Q: What does evGW0@r2SCAN give for ordered Si0.5Ge0.4Sn0.1 (Imm2, No. 44) (external pressure of 4 GPa)?
A: The calculated smallest direct gap is 0.519 eV.